Simulation summary

r²SCAN+D3(BJ)-ATM run on antifluorite rubidium selenide (#225), (110) face, 11.5 Å thick film finished: conduction band minimum below the vacuum level = 1.4 eV
PBE run on rock-salt scandium nitride (#225), (110) face, 9.6 Å thick film finished: IP = 3.4 eV
LAK run on AsBr3Ca2Sr (#123) finished: hole eff. mass (directional harmonic avg.) = 0.414 m₀, alloy formation enthalpy from the Pm-3m parent compounds Ca3AsBr3 and Sr3AsBr3 = 20.29 meV per atom
LDA run on CoFePt2 (#65) (remark: doubtful: it includes the strain energy of another functional's geometry) finished: ΔHf = -0.1 eV per atom
PBE run on Sn2Sb2SeTe4 (Cm), (010) surface, 12.2 Å film (remark: doubtful: it includes the strain energy of another functional's geometry) finished: surface energy γ = 0.1 J/m²
PBE run on α-cristobalite silica (#92), (001) face, 10.7 Å thick film finished: surface energy γ = 1.9 J/m²; vs expt.: SiO2 (amorphous): mean surface energy = 0.27 J/m² (surface enthalpy)
PBEsol run on NNbTa (#156), (11-20) face, 7.7 Å thick film finished: surface energy γ = 3.0 J/m²
LDA run on Ge3Si8Sn (#156), neutral Ge vacancy (site 2 of 3), 36 atoms per supercell (remark: doubtful) finished: total magnetic moment per cell = 0.156 μ_B, highest spin moment of any atom = 0.030 μ_B